formula & symmetry & method & result \\
\hline
NbTlO4 & P2/c, #13 & r2SCAN & ρ_calc 7.79 g/cc; energy above the convex hull of competing phases -28 meV atom⁻¹; cohesive energy E_c 5.35 eV atom⁻¹ \\
Σ5(310) Al boundary containing Y solute & - & VASP (PBEsol) & excess energy per unit grain boundary area -0.276 J/m²; ideal work of separation 2.23 J/m²; solute segregation energy ΔE_seg -1.34 eV per solute; E_seg (weakest-bound solute) -1.34 eV \\
ZnCdHg2S4 & Pmm2, #25 & r²SCAN+rVV10 & atomic volume 24 Å^3/atom \\
Sn2InPtAc & P4/nmm, #129 & r2SCAN & ρ_calc 9.77 g/cc; energy above the convex hull of competing phases 27 meV atom⁻¹; cohesive energy E_c 4.36 eV atom⁻¹; electronic density of states at the Fermi level N(E_F) 0.27 per eV per atom \\